Calculated properties

Q: What does CCSD(T)//ωB97X-D3(BJ) give for dissociative electron capture by gaseous PbI4 to give PbI3⁻ and atomic iodine (remark: not checked against measurements)?
A: The 0 K thermochemical threshold energy is -2.78 eV.